NaCaInF6 (space group P3) | HSE06 hybrid DFT | calculated smallest direct gap: 6.855 eV
Al₂As₃Ga₂P (space group P3m1) | GFN1-xTB (tight binding) | V/N: 22.6 Å3/atom
rhombohedral FeLaO₃ (space group R3̄c), +1% uniaxial deformation along [112̄0] | DFT-LDA (remark: doubtful: the cells may differ in a second way, such as a distortion that only some of them made, so their differences needn't come from the stated change) | mean density of states in a window of roughly ±0.2 eV centred on E_F: 0.473 states/eV per atom | DOS spin polarization near E_F: -49.06 %
wurtzite LiBr (space group P63mc), at 1.5 GPa | DFT (PBEsol) | volume change: -6.096 %
AuCo₂In₃Ni₄ (space group Pm) | DFT (PBEsol) | net magnetic moment μ: 0.40 μB per atom
D03 AlCu₃, +0.5% uniaxial deformation along [111] | MS1 | calculated band gap E_g: 0.00 eV
GeN₂Ti₃ (space group P6₃/mmc), -1.5% equibiaxial strain in (112̄0) | MS0 | mean density of states in a window of roughly ±0.4 eV centred on E_F: 0.426 states/eV per atom
chalcopyrite As₂SiZn, -2.4% equibiaxial strain in (110) | HSE06 hybrid DFT | V/N: 20.9 Å3/atom
SSr₄Te₃ (space group Pm3̄m), +2% uniaxial deformation along [001] | DFT (PBEsol) | D_calc: 4.596 g/cc | average nearest-neighbour interatomic distance: 3.234 Å | shortest Te nearest-neighbour distance: 3.234 Å | longest Te bond length in the first coordination shell: 3.305 Å | average transverse strain: -0.218 %
O₆PbSr₂Zr (space group Pmna) | TPSS (remark: doubtful: it includes the strain energy of another functional's geometry) | formation energy from the elements: -2.57 eV atom⁻¹
AsNbPTa (space group Cm) | DFT (PBEsol) (remark: without LO-TO splitting) | highest phonon wavenumber at q = 0 (without LO–TO splitting): 392 1/cm
InO₆Sn₂Ta (space group Fm3̄m) | r2SCAN meta-GGA | V/N: 13.7 Å3/atom
AsFe₄La₂N₂P (space group Amm2), nonmagnetic calculation | DFT (PBEsol) | cell length a: 6.764 Å | unit cell dimension b: 3.782 Å | lattice parameter c: 10.56 Å | D_calc: 7.807 g/cc | average nearest-neighbour interatomic distance: 2.050 Å
FeIr₂Mo (space group P4/mmm), -2.4% uniaxial deformation along [001] | r2SCAN meta-GGA | mean density of states in a window of roughly ±0.2 eV centred on E_F: 0.663 states/eV per atom | Fermi-surface average of v_F: 4.207 10⁵ m/s | strain energy: 10.76 meV per atom | σ_uniaxial (tensile > 0): -10.50 GPa
SrPtH4 (space group Immm), +2.25% shear strain between [001] and [100] | revTPSS | hole effective mass (harmonic mean over directions): 0.477 mₑ | strain energy: 0.265 meV per atom | τ_shear: 0.318 GPa
Al₄IrNi₂Pt (space group I4mm), -1.5% uniaxial deformation along [110] | HSE12s+SOC | calculated band gap E_g: 0.00 eV